Calculated properties

vacuum-separated Hf0.5Zr0.5O2 (010) slab containing 2 cation planes and constructed from the non-centrosymmetric orthorhombic structure (space group Pca2_1), spontaneous polarization along c, Hf/Zr/Hf/Zr plane sequence, top and bottom surfaces each with 2 H2O added per 27 Å² | r2SCAN+rVV10 (remark: this method missed its lab check; rough, as the bare film leaves this phase) | average adsorption energy E_ads per H2O molecule, referenced to the clean slab (negative if favourable): -1.705 eV